Computed values

Si–O bond scission by the OH⁻ ion in water for the SiH<sub>2</sub>(OSiH<sub>3</sub>)–OSiH<sub>3</sub> cluster model of hydrogen silsesquioxane (HSQ), 3 further explicit waters, etchant at 1 mol/L, associative path by DLPNO-CCSD(T)/CBS//B3LYP-D4 plus ωB97M-V/SMD solvation (remark: this method missed its lab check) => Gibbs free energy of the reactant complex relative to the separated reactants at 25 °C 40.7 kJ mol⁻¹, ΔG‡(TS1) vs. separated reactants (Si–O formation + H transfer, 25 °C) 48.1 kJ mol⁻¹, G(adduct intermediate) − G(separated reactants) at 25 °C 1.5 kJ mol⁻¹, free energy of the second transition state (Si–O bond breaking) relative to the isolated reactants at 25 °C 21.8 kJ mol⁻¹, product-complex free energy at 25 °C, referenced to the free reactants -7.6 kJ mol⁻¹
Hf(NEt2)4 adsorbed on hydroxylated anatase TiO2(001), with 4.7 terminal OH per nm², coverage 0.39 per nm², intact by r²SCAN+rVV10 (remark: the gap nearly closes, so it's sensitive to the cell and method; the real surface's reconstruction is left out; at best metastable, as a reacted form is lower in r2SCAN+rVV10) => substrate deformation energy E<sub>def</sub>,sub 0.02 eV, deformation energy of the adsorbate 0.10 eV, interaction energy between the distorted adsorbate and distorted surface -1.17 eV, nonlocal vdW term of the adsorption energy -0.81 eV